DFT results

Q: What does r2SCAN+rVV10 give for Zr3SSeTe4 [#156] (remark: without LO-TO splitting)?
A: The maximum zone-center phonon frequency (no LO-TO splitting) is 283 1/cm.